Calculated properties

Within r2SCAN+rVV10, an I atom (in I3Si; bonded to Si) of reacted SiI4 (split into I3Si (on Hf and O) and I (on Hf)) on bare monoclinic HfO2(-111) (coverage 0.76 per nm²) (remark: other products may be lower) is found to have an I-Si bond distance of 2.42 Å and a height above the topmost non-hydrogen atom of the adsorbate-free surface of 3.0 Å.